Computed values

DFT-LDA gives a Mo_Cu center in stannite-type Cu2GeS4Zn (substitution level 1/10) (remark: doubtful: it includes the strain energy of another functional's geometry) a substitution energy of 2.5 eV.
r2SCAN meta-GGA gives a neutral Ir_Sc center in C15 Ir2Sc (space group Fd-3m) (24-atom supercell) an electronic density of states near the Fermi level (within about 0.4 eV) of 0.861 states/eV per atom.
PBEsol+D3(BJ) gives the (111) facet of cubic PuGe3 (plutonium germanide) (space group Pm-3m) (film 4.8 angstroms in thickness) (remark: not the ground state) a net magnetization of 1.4 μ_B/atom.
HSE06 hybrid DFT predicts that a Ga_In center in orthorhombic Sc-Pt-In compound ScPtIn2 (space group Cmcm) (substitution level 1/16) has an electronic density of states near the Fermi level (within about 0.4 eV) of 0.330 states/eV per atom.
PET-OMat-S (machine-learned potential) predicts that a neutral C interstitial in Ti3Pt2PdZnIn2 (space group Amm2) (27-atom cell, from the pure elements) (remark: doubtful: it relaxed to a cell whose proportions differ from the given one's by over 8%) has an E_form of 1.0 eV.
DFT-LDA predicts that rhombohedral Ba-Ca-Mg compound BaCa2Mg9 (space group R-3m) has an electronic density of states near the Fermi level (within about 0.4 eV) of 0.643 states/eV per atom.
PBEsol+DMFT predicts that a neutral Hg_Mn center in rhombohedral HgMnO3 (mercury manganese oxide) (space group R-3) (40-atom supercell) has a largest persistent d-electron local moment in the paramagnet of 2.910 μB and a maximum instantaneous local moment of a d shell of 3.122 μB.
r2SCAN meta-GGA gives Hf5ZrCoIn2 (space group Amm2) an electronic density of states near the Fermi level (within about 0.4 eV) of 0.931 states/eV per atom and a Zr6CoIn2–Hf6CoIn2 mixing energy (P-62m endmembers as reference) of 11.19 meV atom⁻¹.